AlGe2MoN5 in Cmc21 | r2SCAN | theoretical Eg 0.86 eV
tungsten silicide W5Si2 in P4/mmm | r2SCAN | average volume per atom 14.8 A^3/atom
titanium vanadium nitride TiVN2 in R-3m, non-spin-polarized | r2SCAN | average volume per atom 9.0 A^3/atom
Co3RhPt2 intermetallic in R32 | r2SCAN | E_form -0.05 eV per atom
stibnite Sb2S3 in Pnma | DD-RSH-CAM with spin-orbit coupling | theoretical Eg 1.74 eV [lab value: band gap 1.63 eV (300 K, direct)]
Rh2BaGe2As4 in P2_1/c | r2SCAN | E_form -0.47 eV per atom
Ti5Mn8 intermetallic in Cm, (0 1 0) slab | r2SCAN | work function 4.01 eV
MgB4O7 in Cmcm | G₀W₀@r²SCAN | theoretical Eg,dir − Eg (G0W0, no excitonic effects) 0.13 eV